DFT results

Ba₂FeTaO₆ (barium iron tantalate) (Fm3̄m, cubic) was studied in r2SCAN+U, where its magnetic moment equals 0.00 μ_B/atom.

Experiment gives BaVSi2O7 (suzukiite) a refractive index of 1.739 (at 589 nm, single value). BaVSi₂O₇ (Cmcm, orthorhombic) was studied in r2SCAN+U shifted to the HSE06 gap, where its a-axis refractive index at 589 nm equals 1.71, its b-axis refractive index at 589 nm equals 1.82 and its refractive index along the c axis at 589 nm equals 1.70.

AgAu₂ (Immm, orthorhombic) was studied in r2SCAN meta-GGA, where its mean atoms-in-molecules (AIM) basin volume for Ag equals 15.5 Å^3 and its mean atoms-in-molecules (AIM) basin volume for Au equals 18.4 Å^3.

Nb₃CTe₃ (P2₁/m, monoclinic) was studied in r2SCAN meta-GGA, where its resistivity–mean free path product along the worst axis equals 61.5 ×10⁻¹⁶ Ω m².

RhIrCl6 (C2) was studied in r2SCAN+rVV10, where its density-of-states mass m_d* for holes equals 3.1 m_0, its effective density of states for holes at T = 300 K equals 1.4e+20 cm^-3 and its energy separation between the two highest valence bands equals 0.09 eV.

La₂PdPt₃Sb₄ (P4̄m2, tetragonal) was studied in r2SCAN meta-GGA, where its formation energy from the elements equals -0.99 eV per atom.

Ni₂Te₃Se (C2/m, monoclinic) was studied in r2SCAN+rVV10, where its λ_dip (reflectance) equals 390 nm and its reflectivity at the bottom of the spectral dip equals 46 %.

La₃Ag₄Zn₄ (Immm, orthorhombic) was studied in r2SCAN meta-GGA, where its formation energy from the elements equals -0.28 eV per atom.